With rev-vdW-DF2, we obtain for 4H-stannic sulfide (-2.4% uniaxial strain along [11-20]) an energy relative to the unstrained cell of 5.004 meV/atom and a uniaxial stress, positive in tension of -2.871 GPa. With vdW-DF-cx, we obtain for alpha-stannous sulfide in Pnma (+2.4% biaxial strain in the (010) plane, other dimensions held) (remark: doubtful: it relaxed to a cell whose proportions differ from the given one's by over 8%) an energy relative to the unstrained cell of 6.149 meV/atom and a mean in-plane stress, positive in tension of 1.614 GPa. With r2SCAN meta-GGA, we obtain for monoclinic hafnium molybdate in C2/c (+1.5% uniaxial strain along [100]) an energy relative to the unstrained cell of 0.888 meV/atom and a uniaxial stress, positive in tension of 1.486 GPa. With GGA-PBEsol, we obtain for rhombohedral Sn₂Pb₃S₄Se in R3m (-1.6% biaxial strain in the (0001) plane) an energy relative to the unstrained cell of 3.203 meV/atom and a mean in-plane stress, positive in tension of -1.248 GPa. With Tersoff (force field), we obtain for 2H-SiC in P63mc (+1% uniaxial strain along [11-20]) an energy relative to the unstrained cell of 1.567 meV/atom and a uniaxial stress, positive in tension of 4.969 GPa. With PET-OMat-S (machine-learned potential), we obtain for Pt3Au6ZnHg2 in Cmm2 (-2% biaxial strain in the (100) plane) an energy relative to the unstrained cell of 4.045 meV/atom and a mean in-plane stress, positive in tension of -1.923 GPa. Calculations on MoN2 in P63/mmc (+2.4% uniaxial strain along [1-100]) with DFT-LDA yield an energy relative to the unstrained cell of 7.764 meV/atom and a uniaxial stress, positive in tension of 11.06 GPa. Calculations on Ag4Cl3Br in I-42m (+0.75% uniaxial strain along [001]) with GFN1-xTB (tight binding) yield an energy relative to the unstrained cell of 0.047 meV/atom and a uniaxial stress, positive in tension of 0.070 GPa.